Calculations on substitutional arsenic on the sulfur site (As<sub>S</sub>) (site 2 of 2) in TaW<sub>3</sub>S<sub>2</sub>Se<sub>6</sub> [P3m1] (substituted fraction x = 1/6) with r²SCAN+D3(BJ) yield a substitution energy of 2.0 eV. With SevenNet-l3i5 (machine-learned potential), we obtain for substitutional calcium on the potassium site (Ca<sub>K</sub>) in K<sub>2</sub>B<sub>2</sub>ZrO<sub>6</sub> [R-3m] (substituted fraction x = 1/8) a substitution energy of -1.1 eV. With r2SCAN, we obtain for substitutional rubidium on the cesium site (Rb<sub>Cs</sub>) (5-fold site) in Cs<sub>3</sub>MnO<sub>3</sub> [P1] (substituted fraction x = 1/12) a substitution energy of 0.0 eV. With r²SCAN+D3(BJ), we obtain for substitutional bismuth on the hafnium site (Bi<sub>Hf</sub>) in HfZrTiTe<sub>6</sub> [P3m1] (substituted fraction x = 1/4) a substitution energy of 3.2 eV. With SevenNet-0 (machine-learned potential), we obtain for substitutional copper on the zinc site (Cu<sub>Zn</sub>) in Y<sub>3</sub>Zn [P4/mmm] (substituted fraction x = 1/8) a substitution energy of 0.3 eV. With PBEsol, we obtain for niobium on a lattice site (Nb<sub>Si</sub>) (site 2 of 3) in open-framework silicon (Si24) [Cmcm] (substituted fraction x = 1/36) a substitution energy of 3.1 eV. Calculations on substitutional germanium on the indium site (Ge<sub>In</sub>) in LiCuIn<sub>2</sub>Se<sub>4</sub> [I-42m] (substituted fraction x = 1/8) with HSE06 (remark: doubtful: it includes the strain energy of another functional's geometry) yield a substitution energy of 1.9 eV. With mBEEF, we obtain for Te substituting for As in In6N2P3As [Cm] (1 in 4) (remark: doubtful: it includes the strain energy of another functional's geometry) a substitution energy of 0.1 eV. Calculations on substitutional sulfur on the oxygen site (S<sub>O</sub>) (next to 2 Ca and 4 Sr) in Sr<sub>3</sub>CaO<sub>4</sub> [Cmmm] (substituted fraction x = 1/16) with PBEsol yield a substitution energy of 2.4 eV. With r2SCAN, we obtain for substitutional tungsten on the niobium site (W<sub>Nb</sub>) in Nb<sub>2</sub>Pd<sub>9</sub>Bi [P4/mmm] (substituted fraction x = 1/4) a substitution energy of 2.1 eV. Calculations on P substituting for O (next to 1 Ca, 1 Te and 1 Zr) in CaZr2TeO8 [Cmmm] (1 in 16) with r2SCAN yield a substitution energy of 5.7 eV. Calculations on Bi substituting for Ti in B11 TiAu [P4/nmm] (1 in 16) with r²SCAN+SOC (remark: doubtful: it includes the strain energy of another functional's geometry) yield a substitution energy of 2.2 eV. With r²SCAN+rVV10, we obtain for substitutional indium on the cadmium site (In<sub>Cd</sub>) (site 2 of 3) in MgCdS<sub>2</sub> [P3m1] (substituted fraction x = 1/9) a substitution energy of 1.2 eV. With r2SCAN, we obtain for substitutional magnesium on the zinc site (Mg<sub>Zn</sub>) (site 3 of 3) in Sc<sub>4</sub>AuZn<sub>3</sub> [P4/mmm] (substituted fraction x = 1/12) a substitution energy of 0.8 eV. With PBEsol, we obtain for substitutional sulfur on the selenium site (S<sub>Se</sub>) in FrLiHgSe<sub>2</sub> [I-4m2] (substituted fraction x = 1/10) a substitution energy of 0.0 eV. Calculations on substitutional tellurium on the antimony site (Te<sub>Sb</sub>) (site 4 of 4) in HgGa<sub>4</sub>Sb<sub>4</sub>Se [Cm] (substituted fraction x = 1/12) with r2SCAN (remark: doubtful) yield a substitution energy of 0.3 eV.